Simulation summary

We ran ωB97M-V//r²SCAN+rVV10 on the etch step (*Ge)3GeBr + H2O(g) → (*Ge)2GeBr(OH) + *GeH (H2O breaking the Ge-Ge back bond) on Ge(111):H with one H per top Ge (1.25 nm² slab cell) (remark: r2SCAN+rVV10 missed its lab check on barriers) and found that its intrinsic activation energy (relative to the adsorbed reactant) is 2.46 eV, its TS energy relative to separated reactants is 2.26 eV and its backward reaction barrier is 1.36 eV.
We ran rev-vdW-DF2//r²SCAN+rVV10 on the reaction O-H* + WF6 → O-WF5* + HF (first ligand exchange) on a-SiO2 slab with a surface OH concentration of 4.1 per nm² (A_cell = 1.45 nm²) (remark: r2SCAN+rVV10 missed its lab check on barriers; one patch of a glass that a learned potential made) and found that its E_act from the largest minimum-to-saddle rise is 0.65 eV and its E_a,rev, largest minimum-to-saddle rise is 0.46 eV.
When the etch step Br2(g) → Br (on 1 Hf and 1 O) + Br (on 1 Hf) (Br2 breaking its Br-Br bond) on bare amorphous HfO2 (1.19 nm² cell) is calculated with rev-vdW-DF2//r²SCAN+rVV10 (remark: not checked against measurements; a lower path may exist; one patch of a glass that a learned potential made), the E_TS − E_IS is 0.25 eV, the TS energy relative to separated reactants is -0.69 eV, the backward reaction barrier is 0.14 eV and the effective barrier, defined as the largest rise from any state to a later state is 0.25 eV.
We ran r²SCAN+rVV10 on the etch step (*Si)2(*SiF)GeF + HF(g) → (*Si)2GeF2 + *SiHF (HF breaking the Ge-Si dimer bond; Ge in place of the reacting Si atom) on Si(100)-(2×1):F with one F on each dimer atom (1.18 nm² slab cell) (remark: this method missed its lab check on barriers) and found that its intrinsic activation energy (relative to the adsorbed reactant) is 1.73 eV.